Ca2Mg2As2IBr (space group Pmm2), 2 + 2 superlattice | PBEsol | average distance from Br to its 4 nearest neighbors 2.869 angstrom